{"compound": "Se2V", "system": "two-dimensional crystal", "method": "DFT (PBEsol)", "ionization potential [eV]": 5.50}
{"compound": "AgBP2S6", "system": "two-dimensional crystal", "method": "r2SCAN+rVV10", "ionization potential [eV]": 5.91}
{"compound": "SSeW", "system": "two-dimensional crystal", "method": "DFT (PBE)", "ionization potential [eV]": 5.36}
{"compound": "ordered GeS0.5Se0.5", "system": "two-dimensional crystal, biaxial strain ε∥ = -1.2%", "method": "HSE06@PBE", "ionization potential [eV]": 4.74}
{"compound": "CrGe2MoSe6", "system": "two-dimensional crystal", "method": "DFT (PBE)", "remark": "not the ground state", "ionization potential [eV]": 5.16}
{"compound": "Mo2S3Se", "system": "sheet", "method": "PBE0@PBE", "remark": "doubtful", "ionization potential [eV]": 6.03}
{"compound": "GeBiSbTe4", "system": "sheet", "method": "DFT (PBE)", "remark": "doubtful", "ionization potential [eV]": 5.21}
{"compound": "H2NiO2", "system": "two-dimensional crystal", "method": "LDA+U", "ionization potential [eV]": 3.54}
{"compound": "In2S3", "system": "two-dimensional crystal, constrained to the Sb2S3 lattice", "method": "DFT-LDA", "ionization potential [eV]": 6.12}
{"compound": "InS", "system": "two-dimensional crystal, constrained to the InSe lattice", "method": "DFT (PBEsol)", "ionization potential [eV]": 6.17}
{"compound": "BiS4SbSn", "system": "two-dimensional crystal", "method": "DFT-LDA", "remark": "doubtful", "ionization potential [eV]": 5.98}
{"compound": "MoSSe", "system": "two-dimensional crystal", "method": "MS2", "ionization potential [eV]": 5.79}